Calculated properties

LiBePdBr5 (space group Pm) was studied in r2SCAN+rVV10, where its lowest optical vibration equals 28 cm⁻¹, its highest vibration at Γ, with the longitudinal shift equals 567 cm⁻¹, its total width of the hyperbolic ranges equals 167 cm⁻¹ and its lowest polar vibration equals 48 cm⁻¹.

Within r2SCAN+rVV10, KLaO2 (space group No. 129) is found to have a lowest optical vibration of 64 cm⁻¹, a highest vibration at Γ, with the longitudinal shift of 616 cm⁻¹ and a total width of the hyperbolic ranges of 288 cm⁻¹.

Within r2SCAN+rVV10, CsCuZrSe3 (space group No. 63) is found to have a lowest optical vibration of 32 cm⁻¹ and a highest vibration at Γ, with the longitudinal shift of 248 cm⁻¹.

TeO2 (space group No. 14) was studied in r2SCAN+rVV10, where its lowest optical vibration equals 33 cm⁻¹, its highest vibration at Γ, with the longitudinal shift equals 785 cm⁻¹ and its total width of the hyperbolic ranges equals 417 cm⁻¹.

La3AsO4(AsO4)(N3) (space group No. 1) was studied in r2SCAN+rVV10, where its lowest optical vibration equals 47 cm⁻¹, its highest vibration at Γ, with the longitudinal shift equals 2186 cm⁻¹, its total width of the hyperbolic ranges equals 586 cm⁻¹ and its lowest polar vibration equals 47 cm⁻¹.

Within r2SCAN+rVV10, LiInTe2 (space group No. 156) is found to have a lowest optical vibration of 44 cm⁻¹ and a highest vibration at Γ, with the longitudinal shift of 369 cm⁻¹.

ZrV2H3 (space group No. 9) was studied in r2SCAN, where its lowest optical vibration equals 140 cm⁻¹, its highest vibration at Γ, without the longitudinal shift equals 1511 cm⁻¹ and its frequency of H in step with its own copies equals 1290 cm⁻¹.

Within r2SCAN+rVV10, K4In13Bi10 (space group I-43m) is found to have a lowest optical vibration of 18 cm⁻¹, a highest vibration at Γ, without the longitudinal shift of 164 cm⁻¹ and a frequency of K in step with its own copies of 49 cm⁻¹.